First-principles data

Formula & System & Theory & Remark & Harmonic frequency [cm^-1] \\
\hline
α-cristobalite SiO$_2$(101) surface with 4.9 single silanol groups per nm² & band of the O-H stretch of weakly hydrogen-bonded OH bonded to Si (one mode per cell) at the reacting site before the step Al-O-H* + Hf(NMe2)4 → Al-O-Hf(NMe2)3* + HNMe2 (earlier: AlMe3 monomer binds at O-H and loses Me as CH4, then H2O replaces the grafted group's Me with OH, releasing CH4 (twice)), in-plane cell area of 1.6 nm² & DFT (PBEsol) & such values missed their lab check in r2SCAN+rVV10 & 3654 \\